- AgSn<sub>2</sub> (Fm-3m), (111) plane strained biaxially by +1.6%, remaining dimensions unchanged: HSEsol calculated band gap 0.00 eV
- rutile O<sub>2</sub>Sn (P4<sub>2</sub>/mnm): B1WC calculated band gap 2.49 eV [experiment: band gap 3.6 eV (tetragonal)]
- InAlN2 (Pmn21), +0.8% uniaxial strain along [010]: HLE16 calculated band gap 1.73 eV [experiment: Al0.5In0.5N (alloy, wurtzite, P63mc): optical gap 2.56 eV (film, sputtered on sapphire, degenerate n-type 10^20-10^21 cm-3, Burstein-Moss shifted)]
- SrAgSb (P63mc), on the lattice of CaAgSb: HSE06 calculated band gap 0.41 eV